r2SCAN meta-GGA gives the 193Ir Mössbauer spectrum of V2IrGa (Immm) a δIS (Ir, rel. to Ir metal) of 0.31 mm/s.
r2SCAN meta-GGA gives 193Ir Mössbauer spectroscopy of monoclinic Mo-Ni-Ir compound MoNiIr (P21/m) a δIS (Ir, rel. to Ir metal) of 1.29 mm/s.
r2SCAN meta-GGA predicts that 193Ir Mössbauer spectroscopy of cubic francium sodium iridium fluoride (Fr2NaIrF6) (Fm-3m) has a δIS (Ir, rel. to Ir metal) of -3.13 mm/s and a QS(Ir) of 0.00 mm/s.
r2SCAN meta-GGA predicts that the 193Ir Mössbauer spectrum of NiIr3B3 (R-3) has a δIS (Ir, rel. to Ir metal) of -0.28 mm/s.
r2SCAN meta-GGA gives 193Ir Mössbauer spectroscopy of orthorhombic Al3Au2IrZrHf2 (Amm2) a δIS (Ir, rel. to Ir metal) of 1.38 mm/s.
r2SCAN meta-GGA gives 193Ir Mössbauer spectroscopy of monoclinic La-Ir-Cu compound La2Ir2Cu (C2/c) a δIS (Ir, rel. to Ir metal) of 1.79 mm/s.
r2SCAN meta-GGA gives 193Ir Mössbauer spectroscopy of orthorhombic Sr-Mg-Ir compound SrMg5Ir2 (Immm) a δIS (Ir, rel. to Ir metal) of 1.46 mm/s.
r2SCAN meta-GGA gives 193Ir Mössbauer spectroscopy of orthorhombic zirconium iridium silicide (ZrIrSi2) (Cmcm) a δIS (Ir, rel. to Ir metal) of 1.02 mm/s.
r2SCAN meta-GGA predicts that 193Ir Mössbauer spectroscopy of tetragonal scandium rhodium iridium silicide (ScRhIrSi2) (I-4m2) has a δIS (Ir, rel. to Ir metal) of 0.12 mm/s.
r2SCAN meta-GGA gives 193Ir Mössbauer spectroscopy of tetragonal Sc-Ir-In compound Sc2IrIn8 (P4/mmm) a δIS (Ir, rel. to Ir metal) of -0.75 mm/s.
r2SCAN meta-GGA predicts that 193Ir Mössbauer spectroscopy of tetragonal Rh-Ir-Ga compound Rh6IrGa (P4/mmm) has a δIS (Ir, rel. to Ir metal) of 0.74 mm/s.
r2SCAN meta-GGA gives 193Ir Mössbauer spectroscopy of trigonal Rh-Ir compound Rh2Ir (P-3m1) a δIS (Ir, rel. to Ir metal) of 0.46 mm/s.
r2SCAN meta-GGA gives 193Ir Mössbauer spectroscopy of cubic Sc-Ir-Cu-In compound ScIrCuIn (F-43m) a δIS (Ir, rel. to Ir metal) of 0.67 mm/s and a QS(Ir) of 0.00 mm/s.
r2SCAN meta-GGA gives 193Ir Mössbauer spectroscopy of tetragonal barium iridium gallium germanide (BaIr2GaGe) (I4mm) a δIS (Ir, rel. to Ir metal) of -0.52 mm/s.
r2SCAN meta-GGA predicts that 193Ir Mössbauer spectroscopy of cubic Ti-Ir-Ga compound Ti6IrGa (Pm-3) has a δIS (Ir, rel. to Ir metal) of 1.82 mm/s and a QS(Ir) of 0.00 mm/s.
r2SCAN meta-GGA gives 193Ir Mössbauer spectroscopy of monoclinic iridium vanadium oxide (IrVO5) (C2/c) a δIS (Ir, rel. to Ir metal) of -0.05 mm/s.
r²SCAN+rVV10 predicts that 193Ir Mössbauer spectroscopy of rhombohedral barium strontium iridium germanide (BaSrIrGe) (R3m) has a δIS (Ir, rel. to Ir metal) of 0.81 mm/s.
r2SCAN meta-GGA gives 193Ir Mössbauer spectroscopy of monoclinic Ba-Sr-Ir compound Ba4SrIr (C2/m) a δIS (Ir, rel. to Ir metal) of 2.31 mm/s.
r2SCAN meta-GGA gives 193Ir Mössbauer spectroscopy of orthorhombic Ti-Rh-Ir compound Ti2RhIr (Cmcm) a δIS (Ir, rel. to Ir metal) of 2.06 mm/s.
r2SCAN meta-GGA predicts that the 193Ir Mössbauer spectrum of Y2IrSn4 (Amm2) has a δIS (Ir, rel. to Ir metal) of -0.38 mm/s.
r2SCAN meta-GGA predicts that the 193Ir Mössbauer spectrum of Ni3Ir2Cu (Fddd) has a δIS (Ir, rel. to Ir metal) of 0.82 mm/s.
r2SCAN meta-GGA predicts that 193Ir Mössbauer spectroscopy of cubic Fe-Ir compound Fe15Ir (Pm-3m) has a δIS (Ir, rel. to Ir metal) of 0.99 mm/s and a QS(Ir) of 0.00 mm/s.
r2SCAN meta-GGA gives 193Ir Mössbauer spectroscopy of orthorhombic Y-Hf-Ir-In compound Y2HfIr2In3 (Amm2) a δIS (Ir, rel. to Ir metal) of 1.58 mm/s.
r2SCAN meta-GGA predicts that 193Ir Mössbauer spectroscopy of tetragonal Cr-Rh-Ir compound Cr4Rh5Ir4 (I4/m) has a δIS (Ir, rel. to Ir metal) of 0.76 mm/s.
r2SCAN meta-GGA gives 193Ir Mössbauer spectroscopy of hexagonal scandium iridium germanide (ScIrGe) (P-62m) a δIS (Ir, rel. to Ir metal) of -0.15 mm/s.
r2SCAN meta-GGA predicts that 193Ir Mössbauer spectroscopy of rhombohedral Ba-Ir-Pd compound Ba12IrPd6 (R-3) has a δIS (Ir, rel. to Ir metal) of 3.25 mm/s.
r2SCAN meta-GGA predicts that 193Ir Mössbauer spectroscopy of tetragonal Al2IrCo2FeHf2 (P-4m2) has a δIS (Ir, rel. to Ir metal) of 1.12 mm/s.
r2SCAN meta-GGA predicts that the 193Ir Mössbauer spectrum of IrZnIn4 (I4/mcm) has a δIS (Ir, rel. to Ir metal) of -0.91 mm/s.
r2SCAN meta-GGA predicts that 193Ir Mössbauer spectroscopy of hexagonal Zr-Mo-Ir compound Zr9Mo4Ir (P63/mmc) has a δIS (Ir, rel. to Ir metal) of 3.18 mm/s.
r2SCAN meta-GGA predicts that 193Ir Mössbauer spectroscopy of tetragonal Mg-Ir-In compound MgIrIn (P42/mmc) has a δIS (Ir, rel. to Ir metal) of -0.47 mm/s.
r2SCAN meta-GGA predicts that 193Ir Mössbauer spectroscopy of cubic Sc-Ti-Ir-Zn compound ScTiIrZn (F-43m) has a δIS (Ir, rel. to Ir metal) of 1.91 mm/s and a QS(Ir) of 0.00 mm/s.
r2SCAN meta-GGA gives 193Ir Mössbauer spectroscopy of trigonal La-Ir compound La3Ir2 (P-3m1) a δIS (Ir, rel. to Ir metal) of 3.08 mm/s.